- adsorbed H2S on clean RuO2(110), coverage 0.85 per nm², reacted: split into SH (on Ru) and H (on O), 1 S-H bond opened: rev-vdW-DF2 (remark: the same calculation in r2SCAN+rVV10 missed its lab check; other products may be lower) reactive adsorption energy from the gas (negative if exothermic) -1.95 eV
- amorphous In-Ga oxide (In:Ga = 2:1), In atom (bonded to 6 O at 2.16 to 2.31 Å), defect-free, quenched sample 1: r2SCAN with semicore states (remark: such values missed their lab check, which had only other elements; a learned potential made the glass) ¹¹⁵In NMR quadrupolar coupling parameter C_Q -113 MHz